Computed values

C substituting for O near the a-Al<sub>2</sub>O<sub>3</sub>/a-InGaZnO<sub>4</sub> interface, a-InGaZnO<sub>4</sub> side of interface 2, d = 6.3 Å
functional: HISS
remark: one site in one model; one charge is only metastable; the glass itself may hold the carrier; includes a wider rearrangement of the stack; a lower state of another sort isn't counted; an unsure charge correction; the same calculation in HSE06 missed its lab check
Fermi level above the amorphous InGaZnO<sub>4</sub> VBM at which charge states +6 and +4 have equal formation energy: 4.29 eV